Computed values

LAK on r²SCAN geometries run on a-In–Ga–Zn–O with cation ratio In:Ga:Zn = 1:2:1, O vacancy (charge +1; the missing O was bonded to 1 In, 1 Ga and 1 Zn; nearest metals In at 1.9 Å, Zn at 2.0 Å, Ga at 2.6 Å, Ga at 3.7 Å and Ga at 3.9 Å) (remark: not checked against measurements; a learned potential made the glass; this form is never the stable one in HSE06) finished: In, Ga and H hyperfine-induced ESR width (SD of the full spectrum about its centre) = 597.7 mT, second-moment width √M2 of the full In, Ga and H ESR hyperfine envelope omitting the nucleus with the largest share of M2 = 2.2 mT, unpaired-spin participation ratio relative to the cell size (about 170 atoms) = 0.025
r²SCAN+rVV10//rev-vdW-DF2 run on the reaction NH3* → NH2* + H* on Ru(0001) precovered with 1.3 (Cp) per nm², 1.59 nm² cell (remark: not checked against measurements) finished: reaction energy with each species adsorbed separately = -0.34 eV
transition-state theory on HSE06-D3(BJ)//r²SCAN+rVV10 run on a-SiO2 with a Si-CH3 coverage of 4.1 nm⁻², reaction C-H* + RuO4 → C-(RuO4·H)*, cell footprint 1.45 nm², gas pressure set to 10 Pa (remark: r2SCAN+rVV10 missed its lab check on sticking probabilities; a lower, reacted state exists; may include the release of crowding strain; one patch of a glass that a learned potential made; the slab may have a lower form) finished: Arrhenius Ea of the reaction from the adsorbed state at 250 °C = 1.20 eV, log10 of the rate constant from the adsorbed state in s⁻¹ at 250 °C = 0.0, log10(k_rev/s⁻¹) at 250 °C = -10.6, log10 of the site-normalised forward rate (s⁻¹) at 250 °C, reverse step neglected = -5.8
rev-vdW-DF2//r²SCAN+rVV10 run on bare W(110), reaction [C4H7O]* + Ru(tmm)(CO)3 → [C4H7O]Ru(tmm)(CO)2* + CO (Ru(tmm)(CO)3 = tricarbonyl(trimethylenemethane)ruthenium) at a full inhibitor layer of butanal (bound by butanal → C4H7O* + ½ H2; 4.0 per nm²), less one molecule per cell,, 1.48 nm² cell (remark: not checked against measurements; from a constrained structure, not a true saddle) finished: transition-state energy relative to the separated reactants = 0.10 eV, energy barrier with respect to the adsorbed state = 0.83 eV
ωB97M-V/C-PCM//B3LYP-D4 with no outer waters run on the aqueous equilibrium [NbOF(OH)2(H2O)2] + HF ⇌ [NbOF2(OH)(H2O)2] + H2O (remark: not checked against measurements, and ωB97M-V/SMD's mean absolute error on binding constants is 8.1 log units) finished: log_10 K (25 °C) = 7.6
ωB97M-V//ωB97X-D3(BJ) run on gaseous MoO2FCl, name: chlorofluorodioxomolybdenum finished: Mo 4d character of the excess-electron orbital in the relaxed anion = 61 %, O 2p character of the excess-electron orbital in the relaxed anion = 16 %, Cl 3p character of the excess-electron orbital in the relaxed anion = 8 %, F 2p character of the excess-electron orbital in the relaxed anion = 6 %, share of the attached electron's orbital in the relaxed anion not accounted for by the isolated atoms' occupied shells = 6 %, RMS orbital radius of the additional electron in the relaxed negative ion = 1.5 Å
harmonic transition-state theory on rev-vdW-DF2 run on CH3CHCH* -> CH3CCH* + H* on δ-Ni2Si(100) with Ni termination, in the b < a < c setting (remark: this method missed its lab check on barriers) finished: log10 of the forward rate constant in s⁻¹ at 200 °C = 3.2, log10 of the forward rate constant in s⁻¹ at 300 °C = 4.9, log10 of the forward rate constant in s⁻¹ at 400 °C = 6.1, log10(k_rev/s⁻¹) at 300 °C, per site at unit coverages = 6.9
rev-vdW-DF2//r²SCAN+rVV10 run on H/Si(110), reaction Ga(CH3)3(g) + H* → Ga(CH3)2* + CH4(g) (exchange with a surface group; the two bonds swap partners) at a surface Si atom, simulation cell of area 1.25 nm² (remark: not checked against measurements) finished: ΔE‡ relative to the adsorbed reactants = 1.21 eV, transition-state energy relative to the separated reactants = 0.80 eV, reverse barrier from the adsorbed products = 1.76 eV, overall Ea (max. rise from any state to a later state, incl. desorption) = 1.21 eV
transition-state theory on CCSD(T)//PBE0-D3(BJ) with Lindemann falloff run on gas-phase reaction BH2OH → BHO + H2 (remark: the same calculation in ωB97M-V missed its lab check on main-group rates) finished: log10 of the rate coefficient in s⁻¹ at 300 °C with N2 as bath gas at 100 Pa = -9.9
LDA on r²SCAN+rVV10 geometries run on (21-30)-plane 180° domain wall of wz-Al0.833Sc0.167N, IDB* inversion domain boundary, kinks every 2½ unit cells, wall step by motion of these kinks, one realization of random disorder on 216 sites (remark: not checked against measurements) finished: DW energy = 238 mJ/m²
HSE06 run on GaN (wurtzite), Sc content 29.2% of cation sites, cell and ions relaxed to zero stress, one Ga34Sc14N48 SQS cell, single ferroelectric domain (remark: the same calculation in r2SCAN+rVV10 missed its lab check) finished: piezoelectric coefficient d33 = 9.1 pm/V, piezoelectric coefficient d31 = -3.6 pm/V, piezoelectric coefficient d15 = -3.0 pm/V, piezoelectric strain coefficient d33,f of a laterally clamped film, along c = 5.78 pm/V
ωB97M-V/SMD//B3LYP-D4 with 12 explicit outer waters run on aqueous-phase ligand substitution ([Sb(OH)6]⁻ + Cl⁻ + H⁺ ⇄ [SbCl(OH)5]⁻ + H2O) (remark: not checked against measurements, and ωB97M-V/SMD's mean absolute error on binding constants is 1.8 log units) finished: log_10 K (25 °C) = -0.1, standard molar Gibbs energy of reaction at 25 °C = 0.8 kJ/mol